ErScS3 in Pnma
functional: r2SCAN
mean atomic volume: 20.9 Å³ per atom

ZrBa2Se2S2 in I4/mmm, No. 139
functional: DD-r2SCANH with spin-orbit coupling
DD-r²SCANH direct–fundamental gap difference E_g,dir − E_g: 0.00 eV

Al4InNa3K2Rb6F24 in R-3m, No. 166
functional: a fit to the RPA's screening (on r2SCAN's bands)
reciprocal screening length: 1.39 Å⁻¹

Ba2K2Te3 in I2_13, No. 199
functional: r2SCAN+rVV10
calculated band gap: 2.55 eV

ZnCdSeS in Pca2_1, No. 29
functional: r2SCAN+rVV10
E_form: -0.81 eV/atom

Ru2TaZrSbTe (112) in P-4m2, No. 115
functional: r2SCAN
γ_surf: 1.69 J m⁻²

RhPtSb2 in P-3m1, (10-10) surface, slab: large
functional: RPBE
RPBE-calculated hydrogen adsorption energy ΔE_H*: -0.05 eV
RPBE-calculated sulfur adsorption energy ΔE_S*: -0.01 eV
difference in energy of adsorption (H minus S) at the GGA-RPBE level: -0.04 eV

HfZn4Y2O4S5 in P-4m2, No. 115, neutral vacancy on the oxygen sublattice (V_{O}), μ_O at the O-rich limit
functional: r2SCAN
formation enthalpy: 6.27 eV

Ga2BeO4 (111) in Pnma, No. 62
functional: r2SCAN+rVV10
γ_surf: 1.81 J m⁻²

Tl2WO4 in P212121
functional: r2SCAN+rVV10
calculated band gap: 3.56 eV

Ni3CoSi4 in Pm, No. 6
functional: r2SCAN
crystal elongation from the Wulff construction: 1.08
flatness of the Wulff construction: 1.12
Wulff area ratio A_{hkl}/A_total for the dominant form: 25 %
⟨γ⟩_Wulff: 2.02 J m⁻²
E_form (5 nm NP): -0.280 eV/atom
sphericity Ψ of the equilibrium particle shape: 0.94

Cs2Cu2TiGeO6 in Cm
functional: r2SCAN+rVV10
bulk elastic modulus: 29 GPa